Simulation summary

Calculations on HfZr3O8 (Pmm2) (+2% uniaxial strain along [010]) with PET-MAD-S 1.6 (machine-learned potential) yield an E(ε) − E(0) of 3.349 meV atom⁻¹ and a uniaxial normal stress (compression negative) of 4.830 GPa. Calculations on wurtzite MgO (P63mc) (-1.6% uniaxial strain along [1-100]) with rigid-ion Morse (force field) yield an E(ε) − E(0) of 0.688 meV atom⁻¹ and a uniaxial normal stress (compression negative) of -1.135 GPa. Calculations on FeMnSe$_2$ (P$\bar{4}$m2) (under biaxial strain of -1.2% in the (001) plane) with LDA (remark: doubtful) yield an E(ε) − E(0) of 3.146 meV atom⁻¹ and a half-trace of the in-plane stress tensor (compression negative) of -2.389 GPa. With PET-MAD-S 1.6 (machine-learned potential), we obtain for ordered W$_{0.25}$Mo$_{0.75}$ (Pmma) (uniaxial strain ∥ [001]: +1.2%) an E(ε) − E(0) of 1.955 meV atom⁻¹ and a uniaxial normal stress (compression negative) of 3.260 GPa. With PET-MAD-S 1.6 (machine-learned potential), we obtain for RbRu2Ge2 (Fddd) (-2% biaxial strain in the (100) plane) an E(ε) − E(0) of 7.613 meV atom⁻¹ and a half-trace of the in-plane stress tensor (compression negative) of -2.812 GPa. Calculations on ScInNP (P3m1) (under biaxial strain of +0.75% in the (0001) plane) with PBE yield an E(ε) − E(0) of 1.077 meV atom⁻¹ and a half-trace of the in-plane stress tensor (compression negative) of 1.230 GPa. With PBEsol, we obtain for cubic PbCsBr$_3$ (Pm$\bar{3}$m) (under biaxial strain of +1.5% in the (111) plane) an E(ε) − E(0) of 1.015 meV atom⁻¹ and a half-trace of the in-plane stress tensor (compression negative) of 0.293 GPa. Calculations on NbK$_3$O$_8$ (I$\bar{4}$2m) (under biaxial strain of +3.6% in the (100) plane) with r2SCAN yield an E(ε) − E(0) of 7.154 meV atom⁻¹ and a half-trace of the in-plane stress tensor (compression negative) of 2.298 GPa. Calculations on InAlPSb (P3m1) (+2.25% biaxial strain in the (11-20) plane) with PBEsol yield an E(ε) − E(0) of 9.569 meV atom⁻¹ and a half-trace of the in-plane stress tensor (compression negative) of 2.503 GPa. Calculations on a nanosheet of MoO$_2$Br$_2$ (biaxial in-plane strain ε = +1%) with PBE yield an E(ε) − E(0) of 0.788 meV atom⁻¹ and an average in-plane stress (tensile positive) of 0.504 N/m. Calculations on TiWO$_4$ (Cmmm) (uniaxial strain ∥ [001]: +1.2%) with PET-OMat-S (machine-learned potential) (remark: doubtful: it relaxed to a cell whose proportions differ from the given one's by over 8%) yield an E(ε) − E(0) of 1.330 meV atom⁻¹ and a uniaxial normal stress (compression negative) of 2.925 GPa. With MACE-MPA-0 (machine-learned potential), we obtain for VTaO$_5$ (Pmm2) (+4.5% [010]/[001] shear strain) an E(ε) − E(0) of 4.702 meV atom⁻¹ and a shearing stress (τ) of 2.496 GPa. Calculations on Mn2AuAl (Pmmm) (+0.75% biaxial strain in the (001) plane) with PET-OMat-S (machine-learned potential) yield an E(ε) − E(0) of 0.920 meV atom⁻¹ and a half-trace of the in-plane stress tensor (compression negative) of 1.299 GPa. With PET-OMat-S (machine-learned potential), we obtain for Co3Ni3Cu2 (Pmm2) (+2% biaxial strain in the (100) plane, other dimensions held) an E(ε) − E(0) of 10.99 meV atom⁻¹ and a half-trace of the in-plane stress tensor (compression negative) of 7.582 GPa. With revPBE, we obtain for cubic CsO$_4$Cl (F$\bar{4}$3m) (biaxially strained by +3.6% in the (111) plane, cell otherwise fixed) an E(ε) − E(0) of 3.655 meV atom⁻¹ and a half-trace of the in-plane stress tensor (compression negative) of 0.668 GPa. Calculations on ordered Mg$_{0.25}$Zn$_{0.75}$O (P$\bar{4}$3m) (uniaxial strain ∥ [001]: -1.5%) with PBE yield an E(ε) − E(0) of 0.511 meV atom⁻¹ and a uniaxial normal stress (compression negative) of -0.818 GPa. Calculations on ordered In$_{0.5}$Sc$_{0.25}$Al$_{0.25}$N (R3m) (under biaxial strain of -1% in the (0001) plane) with PBEsol yield an E(ε) − E(0) of 3.465 meV atom⁻¹ and a half-trace of the in-plane stress tensor (compression negative) of -4.814 GPa. Calculations on Pb4As (I4/mmm) (+3% shear strain between [100] and [001]) with SevenNet-0 (machine-learned potential) yield an E(ε) − E(0) of 0.610 meV atom⁻¹ and a shearing stress (τ) of 0.203 GPa. With PBEsol, we obtain for HfZrTi2O8 (Pm) (-0.75% uniaxial strain along [010]) an E(ε) − E(0) of 0.273 meV atom⁻¹ and a uniaxial normal stress (compression negative) of -0.584 GPa. Calculations on Ni$_3$Pd$_3$CoMn (P$\bar{4}$m2) (under biaxial strain of +1% in the (001) plane) with PET-OMat-S (machine-learned potential) yield an E(ε) − E(0) of 1.599 meV atom⁻¹ and a half-trace of the in-plane stress tensor (compression negative) of 1.923 GPa. Calculations on Cu$_2$Ni$_2$Co (R3m) (under biaxial strain of +0.75% in the (0001) plane) with EAM (force field) yield an E(ε) − E(0) of 1.229 meV atom⁻¹ and a half-trace of the in-plane stress tensor (compression negative) of 2.269 GPa. With MACE-MPA-0 (machine-learned potential), we obtain for LiHS (Pmc21) (-3% uniaxial strain along [010], other dimensions held) an E(ε) − E(0) of 2.032 meV atom⁻¹ and a uniaxial normal stress (compression negative) of -1.407 GPa. Calculations on ordered Sn$_{0.5}$Si$_{0.5}$O$_2$ (Cmmm) (+4.5% [010]/[100] shear strain) with rigid-ion Morse (force field) yield an E(ε) − E(0) of 6.742 meV atom⁻¹ and a shearing stress (τ) of 4.764 GPa. Calculations on cubic Cs$_3$Sb (Fm$\bar{3}$m) (ε = +2.4% along [110], all other strain components zero) with PBEsol yield an E(ε) − E(0) of 1.785 meV atom⁻¹ and a uniaxial normal stress (compression negative) of 0.519 GPa.